Task: estimate the r2SCAN result for LiV6O7 (R-3).
Answer: mean surface energy of the equilibrium morphology 1.33 J m-2, fractional area of the dominant set of symmetry-equivalent faces on the Wulff polyhedron 96 %, flatness of the minimum-surface-energy crystal shape 1, elongation ratio of the Wulff shape 1.03, sphericity of the Wulff shape 0.82 and formation energy of a 5-nanometer particle -2.221 eV atom⁻¹

When PbO2 (plattnerite, P42/mnm) is measured, the density is 9.63 g/cm³ (calculated from X-ray cell). When PbO2 (tetragonal, P42/mnm) is measured, the cohesive energy is 3.3235 eV per atom (0 K).
Q: What does r2SCAN give for PbO2 (P-1)?
A: The calculated density is 8.63 g/cm3, the E_hull (compound itself excluded from the hull) is 80 meV/atom, the E_coh per atom is 3.72 eV atom⁻¹ and the N(EF) is 0.03 per eV per atom.

Q: What does r2SCAN+rVV10 give for orthorhombic NbMoInB2 (Pmmn)?
A: The cell volume per atom is 13.8 Å³/atom.

Q: What does RPBE give for monoclinic MnPd4In(211) (P2/m) (remark: on (211), C next to Pd, O to In, Mn and Pd)?
A: The RPBE energy of CO2 fragments coadsorbed on neighboring sites is 0.10 eV.

Q: What does r2SCAN give for Chevrel-phase ThMo6S8?
A: The calculated density is 6.42 g/cm3, the E_hull (compound itself excluded from the hull) is -29 meV/atom and the E_coh per atom is 5.33 eV atom⁻¹.

Q: What does PET-MAD, on structures that it relaxed and DFT didn't give for tetragonal YZrCN(110) (P4/mmm) (remark: on (110), nearest to C and Zr)?
A: The energy barrier for NH3(ads) dissociation from a machine learning force field (MLFF), with structures optimised by the same model is 0.71 eV, the MLIP transition-state energy for NH3 dissociation on MLIP-relaxed structures is -0.05 eV and the co-adsorption energy of neighbouring NH3 fragments from a machine-learning interatomic potential at its own optimised geometries is -0.52 eV.

Q: What does r2SCAN+rVV10 give for monoclinic In23MoSe30S6 (Cm)?
A: The maximum local magnetic moment is 1.90 μB, the Js is 0.00 T and the E(lowest non-FM order) − E(FM) is -2 meV per magnetic atom.

Task: estimate the r2SCAN+rVV10 result for triclinic Zr2VW2ReO16 (P-1).
Answer: cell volume per atom 12.5 Å³/atom